Simulation summary

| compound | system | theory | remark | C_Q(¹⁷O) [MHz] |
|---|---|---|---|---|
| low-density amorphous structure of InGaZnO$_{4}$ at 5.53 grams per cubic centimetre | O atom (bonded to 1 In, 1 Ga and 1 Zn; 2.68 Å from the defect) at an O vacancy holding two H (charge +2; as one H on metal and a hydroxyl; the missing O was bonded to 1 Ga and 2 Zn; nearest metals Ga at 2.1 Å, Zn at 2.2 Å, Zn at 2.5 Å, Zn at 3.3 Å and Ga at 3.9 Å) | LAK on r2SCAN geometries | such values missed their lab check; a learned potential made the glass | 4.25 |